Calculated properties

| formula | symmetry | system | method | remark | result | observed |
|---|---|---|---|---|---|---|
| calcium carbide CaC2 | I4/mmm, tetragonal | ε_biax = +1.5% in the (001) plane | B3LYP | - | theoretical direct band gap 4.307 eV | - |
| ZrNb2Si2C5 | P3m1, trigonal | ordered, space group P3m1, 10% unlike pairs | DFT (PBEsol) | - | E_form 0.02 eV/atom | - |
| Mg3Hg2ZnTe6 | Cm | - | r2SCAN meta-GGA | - | E_form -0.67 eV/atom | - |
| intermetallic VNb9 | P4/mmm, tetragonal | - | MACE-MPA-0 (machine-learned potential) | - | E_form 0.01 eV/atom | - |
| Ba2ZrSTe2Se | Immm, orthorhombic | - | DFT (PBEsol) | - | E_form -1.69 eV/atom | - |
| intermetallic Co2NiSn | P4/mmm, tetragonal | - | r2SCAN meta-GGA | doubtful: it relaxed to a cell whose proportions differ from the given one's by over 8% | mean atomic volume 13.1 Å^3/atom | - |
| manganese hafnium fluoride MnHfF6 | Fm-3m, cubic | spin-parallel state | DFT (PBEsol) | - | lattice parameter a 8.171 Å; mass per unit volume 4.229 g/cc; average nearest-neighbor distance 2.003 Å | MnHfF6 (Fm-3m): density 4.25 g/cm³ (X-ray density, X-ray powder diffraction) |
| intermetallic MnFeCo4Ga2 | R-3m, rhombohedral | ordered, space group R-3m, 50% unlike pairs | MACE-MPA-0 (machine-learned potential) | - | θ_D^el 471.7 K | - |
| L12 ZrIr3 | Pm-3m | at 2 GPa | HISS+SOC | - | electronic density of states near the Fermi level (within about 0.2 eV) 0.430 states/eV per atom; ⟨v_F⟩ 6.168 10⁵ m/s; G_VRH 200.3 GPa; E_VRH 497.5 GPa; elastic stiffness coefficient c11 512.9 GPa; elastic stiffness coefficient c12 225.9 GPa | - |
| Hf2N2Se | Immm, orthorhombic | - | HSE06 hybrid DFT | - | mass per unit volume 8.923 g/cc; average nearest-neighbor distance 2.243 Å; lattice parameter a 3.559 Å; unit-cell parameter b 4.095 Å; cell length c 11.85 Å; shortest interatomic distance involving Hf 2.114 Å | - |
| face-centered cubic Ar | - | - | HSE06+BSE | - | E_b^exc of the direct-exciton ground state 2.516 eV; energy of the lowest optically active exciton 7.663 eV; real part of the complex refractive index at 589 nm with excitonic effects 1.390 | exciton binding energy 2.36 eV (solid, depends on the exciton model applied), refractive index 1.29 (solid, at 488 nm, 60 K) |
| WPt3 | Pm-3n | - | PET-OMat-S (machine-learned potential) | - | E_form -0.13 eV/atom | - |
| intermetallic ScWCr | Imma, orthorhombic | - | DFT (PBEsol) | - | electronic density of states near the Fermi level (within about 0.2 eV) 1.247 states/eV per atom | - |
| Pb2CdS2Se | Imm2, orthorhombic | shear strain of +2.25% between the [001] and [100] directions | DD-r2SCANH+SOC | - | theoretical energy gap 0.89 eV | - |
| C4H9Sb7 | P21/m, monoclinic | - | MS0 | doubtful: it includes the strain energy of another functional's geometry | E_form 0.26 eV/atom | - |
| cesium sodium arsenide CsNa2As | R-3m, rhombohedral | - | HSE06 hybrid DFT | - | E_form -0.41 eV/atom | - |